[PW6B95-D3(BJ)//ωB97X-D3(BJ)] reactant complex of the gas-phase ligand exchange Rh(EtCp)(CO)2 + AlH3 → RhH(CO)2 + AlH2(EtCp), spin multiplicity 1 (remark: not checked against measurements): enthalpy at 298 K relative to the separated reactants = -74.2 kJ/mol
[ωB97M-V//ωB97X-D3(BJ)] pre-reaction complex of the gas-phase protolysis TiHF3 + H2 → TiH2F2 + HF, spin multiplicity 1 (remark: not checked against measurements): enthalpy at 298 K relative to the separated reactants = 1.5 kJ/mol